{"compound": "Mo₂IrCu", "space_group": "Fmmm, no. 69", "method": "HISS", "calculated energy band gap [eV]": 0.00}
{"compound": "CuAl3As2Te2", "space_group": "P-4m2", "method": "DFT-r2SCAN", "remark": "doubtful", "direction-averaged hole mass mh (harmonic mean) [m0]": 0.350}
{"compound": "Ba2Sb2O5", "space_group": "P21/c", "method": "MACE-MPA-0+D3(BJ) (machine-learned potential)", "G_VRH [GPa]": 28.26, "Hill-averaged Young's modulus [GPa]": 73.76, "frequency of the highest optical mode at Γ in the computed cell [cm-1]": 623.3, "ν (Hill average)": 0.305, "longitudinal sound velocity vl (polycrystalline) [km s⁻¹]": 4.047, "vt (polycrystal) [km s⁻¹]": 2.143}
{"compound": "BaPtSO₆", "space_group": "P312, no. 149", "method": "DD-r2SCANH", "calculated minimum direct band gap [eV]": 4.670}
{"compound": "MgZrN₂", "space_group": "R3̄m, no. 166", "system": "-2% biaxial strain in the (0001) plane", "method": "MGGAC", "calculated minimum direct band gap [eV]": 2.498}
{"compound": "Ti₇Cr", "space_group": "Cmmm, no. 65", "method": "DFT-r2SCAN", "minimum optical phonon frequency ω_min at the Γ point (imaginary modes negative) [cm-1]": 29.88}
{"compound": "Ta₃Li₂", "space_group": "I4/mmm, no. 139", "system": "on the lattice of Ta3Cu2", "method": "DFT-PBEsol", "remark": "without LO-TO splitting", "highest Γ-point phonon frequency [cm-1]": 473}
{"compound": "ScO₂ (scandium dioxide)", "space_group": "C2/m, no. 12", "method": "HSE06+BSE", "lowest direct exciton binding energy [eV]": 1.062, "excitation energy of the lowest-lying bright excitonic state [eV]": 4.396, "BSE refractive index at 589 nm": 2.230}
{"compound": "CuHg₂GaTe₃S", "space_group": "Cm, no. 8", "method": "vdW-DF-cx", "remark": "doubtful: it includes the strain energy of another functional's geometry", "ΔHf [eV/atom]": -0.18}
{"compound": "MgCd₂WN₄", "space_group": "I4̄2m, no. 121", "method": "DFT-PBEsol", "bulk modulus B0 [GPa]": 130}
{"compound": "Ag2ZnGeS2Te2", "space_group": "Fmm2", "method": "LAK", "remark": "doubtful: it includes the strain energy of another functional's geometry", "ΔHf [eV/atom]": -0.33}
{"compound": "La2AlGa", "space_group": "Pm", "method": "DFT-r2SCAN", "volume [A^3/atom]": 28.9}
{"compound": "Sc2TlO4F", "space_group": "C2/m", "method": "SevenNet-0 (machine-learned potential)", "remark": "without LO-TO splitting", "highest Γ-point phonon frequency [cm-1]": 572}
{"compound": "Li2LuBiTe4", "space_group": "P2/m", "method": "DFT-HSE06", "ΔHf [eV/atom]": -1.01}
{"compound": "Ta₂WMoP₄", "space_group": "P6̄m2, no. 187", "method": "rSCAN", "density of states within about 0.2 eV of the Fermi energy [states/eV per atom]": 0.442}
{"compound": "ScAgSe₂", "space_group": "R3m, no. 160", "method": "DFT-HSE06", "calculated minimum direct band gap [eV]": 2.446}
{"compound": "YMoC₂", "space_group": "P6₃/mmc, no. 194", "method": "HSE12+SOC", "density of states within about 0.2 eV of the Fermi energy [states/eV per atom]": 0.323}
{"compound": "MgZr₂Sn", "space_group": "P4/mmm, no. 123", "method": "DFT (LDA)", "volume [A^3/atom]": 20.3}
{"compound": "Ge₃C", "space_group": "R3̄m, no. 166", "system": "+0.8% biaxial strain in the (0001) plane", "method": "DFT-r2SCAN", "minimum optical phonon frequency ω_min at the Γ point (imaginary modes negative) [cm-1]": 56.84}
{"compound": "In₂GaAl₃Sb₆", "space_group": "P3m1, no. 156", "method": "MS2", "calculated energy band gap [eV]": 0.20}
{"compound": "In₃AlBi₄", "space_group": "R3m, no. 160", "system": "on the lattice of In3AlSb4", "method": "DFT (LDA)", "density of states within about 0.2 eV of the Fermi energy [states/eV per atom]": 0.059}
{"compound": "MgLaCo₂P₂", "space_group": "P3̄m1, no. 164", "method": "DFT-HSE06", "calculated energy band gap [eV]": 0.00}
{"compound": "Al₃Pt", "space_group": "Pm3̄m, no. 221", "method": "DFT-r2SCAN", "ΔHf [eV/atom]": -0.50}
{"compound": "TlGeSbBr6", "space_group": "P312", "method": "DFT-HSE06", "calculated energy band gap [eV]": 2.80}
{"compound": "rutile SnO2", "space_group": "P42/mnm", "system": "+2% biaxial strain in the (100) plane", "method": "DFT-PBEsol", "ΔE vs. the undeformed cell [meV/atom]": 7.492, "mean in-plane stress σ∥ (positive = tensile) [GPa]": 5.038}
{"compound": "ZnSc₂GeN₄", "space_group": "Pm, no. 6", "method": "DFT-r2SCAN", "calculated energy band gap [eV]": 1.44}
{"compound": "CsOsF₆ (caesium hexafluoroosmate(V))", "space_group": "R3̄m, no. 166", "system": "+3.6% shear strain between [1-100] and [11-20]", "method": "PBEsol+SOC", "calculated energy band gap [eV]": 0.91}
{"compound": "InSiTe₂S", "space_group": "C2, no. 5", "method": "Hartree-Fock", "calculated energy band gap [eV]": 6.35}
{"compound": "Heusler TaRu₂Al", "method": "DFT-r2SCAN", "remark": "without LO-TO splitting", "highest Γ-point phonon frequency [cm-1]": 307}
{"compound": "MgAl2SeS3", "space_group": "Cm", "method": "DFT-r2SCAN", "average ε∞": 4.378, "static refractive index n(0) averaged over directions": 2.092}
{"compound": "InGa₃N₄", "space_group": "R3m, no. 160", "method": "rSCAN", "remark": "doubtful: it includes the strain energy of another functional's geometry", "ΔHf [eV/atom]": -0.48}
{"compound": "HgZnSe₂", "space_group": "P4̄m2, no. 115", "system": "at 6 GPa", "method": "DFT-r2SCAN", "calculated energy band gap [eV]": 0.56}